First-principles data

formula & space group & functional & remark & mixing energy relative to WMoS3Se and WMoTe3Se in the R3m structure [meV atom⁻¹] \\
\hline
W2Mo2Te3S3Se2 & #6 & optB88-vdW & doubtful: it includes the strain energy of another functional's geometry & -2.377 \\